compound & symmetry & system & theory & result \\
\hline
orthorhombic Pd$_{2}$V & Immm & (110) facet, Pd2V-terminated, with Pd2V beneath & r2SCAN & outward displacement of the outermost Pd atoms relative to the slab centre -0.01 angstrom; outward displacement of the outermost V atoms relative to the slab centre -0.06 angstrom \\
SrRhTeO6 & P-31c & (10-10) surface, ending in Te (out of RhTe) over half a plane of O, half a plane of O, Rh (out of RhTe) and Sr2O4 & r2SCAN & outward displacement of the outermost Te atoms relative to the slab centre 0.04 angstrom \\
orthorhombic MoBiO$_{4}$ & Cmcm & (010) facet, terminated by half a plane of O, with MoO beneath & r2SCAN & outward displacement of the outermost O atoms relative to the slab centre 0.30 angstrom \\
Ti4C3O & R-3m & (01-12) surface, ending in half a plane of Ti over half a plane of C, half a plane of Ti and CO & r2SCAN & outward displacement of the outermost Ti atoms relative to the slab centre -0.45 angstrom \\
monoclinic Bi$_{3}$AsS$_{6}$ & P2$_{1}$/m & (10-2) facet, S-terminated, with S and BiAsS$_{2}$ beneath & r²SCAN+rVV10 & outward displacement of the outermost S atoms relative to the slab centre 0.09 angstrom \\
Ba2Zn & I4/mmm & (001) surface, ending in Ba over Zn & r²SCAN+rVV10 & outward displacement of the outermost Ba atoms relative to the slab centre 0.04 angstrom \\
MoTe2 & Cmce & (001) surface, ending in Te over Mo, pattern: 2 of 2 that end so & r²SCAN+rVV10 & outward displacement of the outermost Te atoms relative to the slab centre 0.00 angstrom \\
Heusler TiFe$_{2}$Si & - & (110) facet, TiFe2Si-terminated, with TiFe2Si beneath & r2SCAN & outward displacement of the outermost Fe atoms relative to the slab centre -0.09 angstrom; outward displacement of the outermost Ti atoms relative to the slab centre 0.08 angstrom; outward displacement of the outermost Si atoms relative to the slab centre -0.02 angstrom \\
orthorhombic AlPdPt$_{2}$ & Fmmm & (111) facet, Pt-terminated, with PtAl beneath & r2SCAN & outward displacement of the outermost Pt atoms relative to the slab centre -0.12 angstrom \\
BaNi2V2O8 & R-3 & (01-15) surface, ending in O over 2 O & r²SCAN+U & outward displacement of the outermost O atoms relative to the slab centre -0.13 angstrom \\
monoclinic Mo$_{3}$W & C2/m & (20-1) facet, Mo-terminated, with Mo, W, Mo, Mo, Mo, Mo, W and W beneath & r2SCAN & outward displacement of the outermost Mo atoms relative to the slab centre -0.19 angstrom \\
orthorhombic Sn$_{3}$Te$_{2}$S & Immm & (011) facet, terminated by half a plane of S, with Sn beneath & r²SCAN+rVV10 & outward displacement of the outermost S atoms relative to the slab centre -0.46 angstrom \\